Calculated properties

1. dissociation of adsorbed CNH into adsorbed CN and adsorbed H on the Si-terminated (011) surface of IrSi (b < a < c setting) precovered with 15.3 Si per nm², supercell area of 1.57 nm²: harmonic transition-state theory on optB88-vdW//rev-vdW-DF2 (remark: the same calculation in rev-vdW-DF2 missed its lab check on clean surfaces' barriers; the surface itself rearranges; the barrier may be far too high, as the path may not begin at the reactant's lowest pose; the layer is metastable) log10 of the site-normalized backward rate constant in s⁻¹ at unit coverages, 300 °C -1.8
2. one F atom replacing one O atom in a-InGaZnO₄, averaged across sites: hybrid DFT (HSE06) (remark: a learned potential made the glass; not checked against measurements; some of the neutral vacancies are shallow in r2SCAN, and may ionise in a larger cell) Fermi level, counted upwards from the conduction band minimum, at which the ion takes two electrons and parts into a neutral O vacancy and a distant ion (charge +1) 0.57 eV
3. near-interface V_Al in a pseudomorphic Al₀.₂₅Ga₀.₇₅N/GaN(0001) heterostructure, 1.0 Å into the Al₀.₂₅Ga₀.₇₅N from interface 2, the N-face (000-1) of GaN against Al₀.₂₅Ga₀.₇₅N, site bonded to 4 N: TASK (remark: one site in one model; the same calculation in HSE06 missed its lab check) effective correlation energy U (negative for negative-U behavior), charge state -1 0.38 eV, effective correlation energy U (negative for negative-U behavior), charge state -2 0.42 eV
4. reactant complex of the gas-phase ligand exchange Ni(CH2CHCH2)Cp + Al(C2H5)3 → Ni(C2H5)Cp + Al(CH2CHCH2)(C2H5)2, calculated as a singlet: ωB97X-D3(BJ) aluminum–carbon distance for the bond that the reaction forms 3.39 angstrom, MBO of the Al–C bond that forms in the reaction 0.00
5. gas-phase formation of GaF₂I and SiH₂FI from GaF₃ and SiH₂I₂ via ligand exchange: PBE0-D3(BJ)//ωB97X-D3(BJ) (remark: not checked against measurements) enthalpy change of the reaction at 298 K -99.2 kJ/mol
6. MoO₂Cl₂ on Si-terminated Mo₃Si(110) with a preadsorbed CH₃ density of 7.4 × 10¹⁴ cm⁻², supercell area of 1.35 nm²: rev-vdW-DF2 (remark: the surface itself rearranges; the layer rearranges into a higher form than its reference, and a lower one may exist; the layer has a lower arrangement that the search missed) d_max(Mo-O) within the adsorbate 2.18 angstrom
7. substitutional In on the Al site near the amorphous Al₂O₃/bixbyite In₂O₃(001) interface, 1.7 Å into the amorphous Al2O3 from interface 1, at a site bonded to 4 O, Fermi level at the VBM of bixbyite In2O3, against tetragonal In and fcc Al: DFT (r2SCAN) (remark: one site in one model; not converged with the cell's size; not checked against measurements) defect formation energy E_f for q = 0 3.41 eV
8. aqueous-phase TS2 for H₃O⁺ acid hydrolysis of the Si-O bond in the SiO₂ model cluster SiF₃-OSi(OH)₃, 6 further explicit waters, etchant at 1 mol/L, associative path; at this point: H transfer: ωB97M-V/SMD//B3LYP-D4 Si-O Wiberg bond order (bond to the leaving group) 0.41, charge of the central Si in Knizia's intrinsic atomic orbital scheme 2.02 e, leaving O atom charge (IAO) -0.91 e
9. InP, cobalt on the indium site, most stable configuration of each charge state: hybrid DFT (HSE06) relaxation volume at charge -1, Fermi level at the top of the valence band -13.9 Å³, relaxation volume (charge state -1, electron reservoir at the CBM) -28.1 Å³, sensitivity of the defect formation energy to biaxial tensile strain in the (001) plane, charge state -1, electron chemical potential at the VBM 56 meV/%, strain sensitivity of the charged-state formation energy at the VBM, q = -1, uniaxial tensile stress along [110], signed per unit tensile strain 28 meV/%
10. dimerized Si(100) (2×1) carrying 5.1 I atoms/nm² on former H sites of an adlayer of one H per dimer atom, recoil ejection of SiI from the surface, kick along the outward normal to the group SiI as a whole, which has 3 Si-Si bonds to the surface and whose Si lies 2.35 Å below the highest atom, 1.18 nm² cell at 0 K, one trajectory after a recoil of 28.13 eV, the departing fragment being the kicked atoms with any ligands that hung on them, less any that have broken away: r²SCAN molecular dynamics kinetic energy associated with the fragment's normal velocity at 8.91 fs 27.20 eV, kinetic energy associated with the fragment's normal velocity at 18.1 fs 25.12 eV, kinetic energy associated with the fragment's normal velocity at 27.41 fs 22.97 eV, kinetic energy associated with the fragment's normal velocity at 36.87 fs 21.74 eV, kinetic energy associated with the fragment's normal velocity at 46.49 fs 20.86 eV, kinetic energy associated with the fragment's normal velocity at 56.3 fs 20.07 eV
11. MoN (Pnma), dissolved Zr, rich limits set by the pure elements or spontaneous vacancies, ignoring other compounds: PBEsol on r²SCAN geometries (remark: the same calculation in r2SCAN missed its lab check; the perfect host can distort, which makes this less sure; this route is in doubt) equilibrium activation energy for diffusion by the Mo vacancy mechanism, relative to its most stable site (Mo-rich limit) 4.09 eV, activation energy for Mo-vacancy-mediated diffusion at equilibrium under N-rich conditions, referenced to the most stable site 3.02 eV
12. adsorbed Ni(CH₂CHCH₂)₂ on the Ni-terminated δ-phase Ni₂Si(100) slab (lattice parameters b < a < c) with a preadsorbed SiCl coverage of 8.6 nm⁻², supercell area of 1.05 nm²: r²SCAN+rVV10//rev-vdW-DF2 (remark: the same calculation in rev-vdW-DF2 missed its lab check on clean surfaces; the layer has a lower arrangement that the search missed; the clean surface was searched harder than the layer; it binds differently on the clean surface) weakening of adsorption relative to the clean surface (positive if weaker) 2.83 eV
13. gaseous ZnMe(OEt), name: ethoxo(methyl)zinc: binary-encounter-Bethe (BEB) theory on G0W0 levels//ωB97X-D3(BJ) (remark: this method missed its lab check) peak electron-impact total ionization cross section (TICS) 13.7 Å²
14. InAl₃As₄ (P-43m), iridium on the aluminum site, atomically ordered alloy: DFT (r2SCAN) (remark: this charge state isn't settled) shortest Ir–As bond length, q = 0 2.41 angstrom, displacement of Ir from the lattice site in charge state 0 0.10 angstrom, shortest Ir–As bond length, q = -1 2.42 angstrom, displacement of Ir from the lattice site in charge state -1 0.15 angstrom, shortest Ir–As bond length, q = -2 2.42 angstrom, displacement of Ir from the lattice site in charge state -2 0.13 angstrom
15. GaP, pair made of a gallium monovacancy and hydrogen at an interstitial site, charge 0, spin 1, about C3v symmetry, nucleus: P with 4 Ga at 2.36 to 2.37 Å, 3.9 Å from the atom with the most spin, mean of 3 alike: DD-PBE0 on HSE06 geometries Voronoi atomic spin population ρ 0.032 electrons
16. product complex of the gas-phase protolysis Pt(MeCp)(CH3)3 + CH3CH2OH → Pt(CH3CH2O)(CH3)3 + MeCpH, singlet; MeCpH: 1-methylcyclopentadiene: r²SCAN-D4//ωB97X-D3(BJ) (remark: not checked against measurements) enthalpy relative to the separated reactants at 298 K 46.9 kJ/mol